First-principles data

| crystal | space group | method | result |
|---|---|---|---|
| BaTaVO6 | P3, no. 143 | r2SCAN meta-GGA | compression modulus 91 GPa |
| La12In3Sn | P4/mmm | r2SCAN meta-GGA | magnetic polarization J 0.076 T; P(EF) 5 % |
| K2BiCu3F12 | R-3m | r2SCAN meta-GGA | magnetic polarization J 0.18 T; P(EF) -100 % |
| NiOF3 | P-1, no. 2 | r2SCAN+U+rVV10 | dE_g/dP -8.4 meV/GPa; computed bandgap volume deformation potential αV 0.19 eV; computed dE_g^dir/d ln V 0.49 eV; logarithmic volume derivative of the magnetic moment 0.18; K 23.0 GPa |
| Tl3NpSe3 | P2_1/m, no. 11 | HSE06 hybrid DFT | computed minimum direct energy gap 1.18 eV |
| ordered NaSe0.75S0.25 | P3m1, no. 156 | r2SCAN meta-GGA | computed band gap Eg 0.98 eV |
| NaLiPtF6 | P-31c, no. 163 | r2SCAN meta-GGA | basal-plane hole effective mass 11 m_e; mh* (∥ c) 8.8 m_e |
| Cu6MoO8 | Pm-3 | r2SCAN+U | ΔE_hull 80 meV atom⁻¹; volumetric mass density 6.25 g/cm3 |
| BaAg2SiSe3S | Cm, no. 8 | r2SCAN+rVV10 | EFG tensor eigenvalue Vzz for Si -0.93 ×10²¹ V/m²; asymmetry parameter of the electric field gradient at Si 0.85; EFG tensor eigenvalue Vzz for S 9.51 ×10²¹ V/m²; asymmetry parameter of the electric field gradient at S 0.80; S quadrupolar coupling magnitude 16.0 MHz; highest NQR transition frequency for S 8.78 MHz |
| Fe2Rh3Pd2 | Cmmm, no. 65 | r2SCAN meta-GGA | bare plasma frequency ωpl 4.91 eV; rms Fermi velocity ⟨v_F²⟩^(1/2) 3.75 ×10⁵ m/s; ρ0 × λ 8.65 ×10⁻¹⁶ Ω m²; smallest intraband plasma frequency 1.22 eV; maximum plasma frequency 5.96 eV; product of resistivity and electron mean free path along the most favourable axis 5.86 ×10⁻¹⁶ Ω m² |
| K2RuBr4Cl2 | C2/m, no. 12 | HSE06 hybrid DFT | computed band gap Eg 1.74 eV |
| RbK2PbCl5 | Immm, no. 71 | r2SCAN+SOC | spin-splitting energy ΔE (VB) 0.00 meV; valence-band spin-splitting constant 0.00 eV Å; CB spin splitting 0.00 meV; conduction-band spin-splitting constant α 0.00 eV Å |
| SrFe2PN | Cmcm, no. 63 | r2SCAN meta-GGA | EFG tensor eigenvalue Vzz for P -2.52 ×10²¹ V/m²; asymmetry parameter of the electric field gradient at P 0.79; EFG tensor eigenvalue Vzz for N -0.52 ×10²¹ V/m²; asymmetry parameter of the electric field gradient at N 0.41; N quadrupolar coupling magnitude 0.255 MHz; highest NQR transition frequency for N 0.218 MHz |
| KAgCrBr6 | P312 | r2SCAN+U+rVV10 | DOS at EF 0.81 per eV per atom |
| Zr2RhAl3 | P6_3/mmc, no. 194 | r2SCAN meta-GGA | shortest Rh–Al bond length 2.60 Å; shortest Zr–Al bond length 3.04 Å |
| Y2ScAl | Imm2, no. 44 | r2SCAN meta-GGA | interband imaginary permittivity ε″ at 0.5 eV 57; interband imaginary permittivity ε″ at 0.75 eV 37; interband imaginary permittivity ε″ at 1 eV 29; interband imaginary permittivity ε″ at 1.25 eV 22; interband imaginary permittivity ε″ at 1.5 eV 22; interband imaginary permittivity ε″ at 2 eV 18 |
| BaSr2Pd2 | P4/mbm, no. 127 | r2SCAN meta-GGA | Ba 5d contribution to N(EF) in states per eV per Ba atom 0.41; Sr 4d contribution to N(EF) in states per eV per Sr atom 0.19; Pd 4d contribution to N(EF) in states per eV per Pd atom 0.054 |
| Ti2CrPd | P4/mmm, no. 123 | r2SCAN meta-GGA | compression modulus 150 GPa |
| Nb4W2Ge3C3 | C2/c, no. 15 | r2SCAN meta-GGA | N(EF) with SOC 0.46 per eV per atom |
| EuIn2Se2S2 | Cccm, no. 66 | r2SCAN+rVV10 | maximum spin moment within an atomic sphere 6.87 Bohr magnetons |
| SrSc2Se4 | P2/m, no. 10 | r2SCAN+rVV10 | electron band mass 0.53 m_e |
| LaMgMnGe2 | I-4m2, no. 119 | r2SCAN meta-GGA | La 5d contribution to N(EF) in states per eV per La atom 0.46; La 4f contribution to N(EF) in states per eV per La atom 0.079; Mn 3d contribution to N(EF) in states per eV per Mn atom 0.34; Ge 4s contribution to N(EF) in states per eV per Ge atom 0.017; Ge 4p contribution to N(EF) in states per eV per Ge atom 0.18 |
| CaPdGa4 | Cmcm, no. 63 | r2SCAN meta-GGA | interband imaginary permittivity ε″ at 0.5 eV 92; interband imaginary permittivity ε″ at 0.75 eV 62; interband imaginary permittivity ε″ at 1 eV 44; interband imaginary permittivity ε″ at 1.25 eV 34; interband imaginary permittivity ε″ at 1.5 eV 37; interband imaginary permittivity ε″ at 2 eV 24 |
| SrLaC4 | C2/m, no. 12 | r2SCAN meta-GGA | CIE L* 37; CIE 1976 a* coordinate 46; b* value 8; CIELAB chroma 47 |